single Cd atom on free-standing monolayer 1H-MoTe2 with one Te of the top layer substituted by O, binding site reached from above, in-plane periodic sheet, 63 atoms per cell excluding the adatom | HSE06+rVV10 on r2SCAN+rVV10 geometries | highest filled level relative to the vacuum (on the atom's side): -5.36 eV | lowest empty level relative to the vacuum (on the atom's side): -3.92 eV
Cs single atom on defective free-standing 1H-MoTe2 monolayer with one missing Mo atom, landing site, 62 atoms in the sheet supercell | HSE06+rVV10 on r2SCAN+rVV10 geometries | highest filled level relative to the vacuum (on the atom's side): -3.98 eV | lowest empty level relative to the vacuum (on the atom's side): -3.10 eV
single Sc atom on Se-deficient freestanding monolayer InSe, one Se atom removed from the top surface, binding site reached from above, in-plane periodic sheet, 63 atoms per cell excluding the adatom | r2SCAN+rVV10 | highest filled level relative to the vacuum (on the atom's side): -4.84 eV | lowest empty level relative to the vacuum (on the atom's side): -4.03 eV
Sr adatom on a free-standing 1H-MoSe2 monolayer with a V_Se2 column vacancy (top and bottom Se of the same column missing), landing site, 79 atoms in the sheet supercell | r2SCAN+rVV10 | highest filled level relative to the vacuum (on the atom's side): -4.30 eV | lowest empty level relative to the vacuum (on the atom's side): -3.56 eV